Simulation summary

When the elementary step CCHCHCHC* → CHCHCHC* + C* over Rh(111) in the presence of 4.0 preadsorbed N* per nm² (periodic surface cell of 1.01 square nanometres) is calculated with RPBE//rev-vdW-DF2 (remark: not checked against measurements; the layer rearranges into a higher form than its reference, and a lower one may exist), the reaction energy (each species adsorbed separately) is 1.25 eV.
When a Cl atom (bonded to Al, and to Si of the surface; one of 2 alike) of intact adsorbed AlCl3 on clean CoSi₂(111) surface with Si–Co–Si trilayer termination (surface coverage 0.91 nm⁻²) is calculated with r²SCAN+rVV10, the bond length Cl-Al is 2.29 Å, the bond length Cl-Si (to the surface) is 2.34 Å and the height above the adsorbate-free surface's top heavy atom is 2.3 Å.
We ran HSE06 on an As–O defect pair (As_Si–Oᵢ) in quartz (silicon dioxide) (space group No. 154) (charge 0, spin 1/2, about C1 symmetry, nucleus: Si with 4 O at 1.61 Å, 3.25 Å from the atom with the most spin) (remark: the isotropic part lacks core polarization) and found that its isotropic ²⁹Si hyperfine coupling a is 0.18 MHz and its axial ²⁹Si hyperfine coupling b (A∥ = a + 2b) is -0.41 MHz.
We ran RPBE//r²SCAN+rVV10 on the reaction PH3(g) → PH2* + H* (dissociative adsorption; PH2 goes to the Si atom and H to the Ge atom) at two neighbouring rebonded atoms at a step's foot (bare Si and bare Ge) on H-covered Si(001)-(2×1) with rebonded SB step edges, apart from the reacting sites (4.73 nm² simulation cell) (remark: not checked against measurements) and found that its adsorption energy before reaction (negative if bound) is -0.82 eV and its reaction energy (from the separated reactants to the product) is -1.79 eV.